DFT results

Q: What does r2SCAN give for ScAc$_{2}$SiAs in P4/nmm (remark: the magnetic order is undecided)?
A: The largest atom-resolved magnetic moment is 0.55 μ_B, the μ_0M_s is 0.00 T, the absolute value of the spin polarization at E$_{F}$ is 0.0 % and the energy gain of the FM state over the most stable alternative spin configuration is -1 meV per magnetic atom.

Q: What does r²SCAN+rVV10 give for A15 PtTi$_{3}$ (remark: the magnetic order is undecided)?
A: The largest atom-resolved magnetic moment is 0.41 μ_B, the μ_0M_s is 0.09 T, the absolute value of the spin polarization at E$_{F}$ is 3 % and the energy gain of the FM state over the most stable alternative spin configuration is -9 meV per magnetic atom.

Q: What does r2SCAN give for GdNa$_{5}$O$_{4}$ in Pmmn (remark: the magnetic order is undecided)?
A: The largest atom-resolved magnetic moment is 6.79 μ_B, the μ_0M_s is 0.50 T and the energy gain of the FM state over the most stable alternative spin configuration is 0.0 meV per magnetic atom.

Q: What does BEEF-vdW give for Ga$_{2}$NiCe in Cmmm (remark: the magnetic order is undecided)?
A: The largest atom-resolved magnetic moment is 0.82 μ_B, the μ_0M_s is 0.13 T, the absolute value of the spin polarization at E$_{F}$ is 56 % and the energy gain of the FM state over the most stable alternative spin configuration is -4 meV per magnetic atom.

Q: What does r2SCAN give for CrLiNH in P4/mmm?
A: The largest atom-resolved magnetic moment is 2.22 μ_B, the μ_0M_s is 0.00 T, the absolute value of the spin polarization at E$_{F}$ is 0.0 % and the energy gain of the FM state over the most stable alternative spin configuration is -121 meV per magnetic atom.

Q: What does r2SCAN give for K7GdO5 in P1 (remark: the magnetic order is undecided)?
A: The largest atom-resolved magnetic moment is 6.80 μ_B, the μ_0M_s is 0.29 T and the energy gain of the FM state over the most stable alternative spin configuration is 0.0 meV per magnetic atom.

Task: estimate the r2SCAN result for NiBa$_{2}$Si in P-6m2.
Answer: largest atom-resolved magnetic moment 0.22 μ_B, μ_0M_s 0.03 T, absolute value of the spin polarization at E$_{F}$ 12 % and energy gain of the FM state over the most stable alternative spin configuration 3.6 meV per magnetic atom

Q: What does LDA give for Ag$_{2}$CoZr$_{2}$ in I4/mmm (remark: the magnetic order is undecided)?
A: The largest atom-resolved magnetic moment is 0.37 μ_B, the μ_0M_s is 0.00 T, the absolute value of the spin polarization at E$_{F}$ is 0.0 % and the energy gain of the FM state over the most stable alternative spin configuration is 0.0 meV per magnetic atom.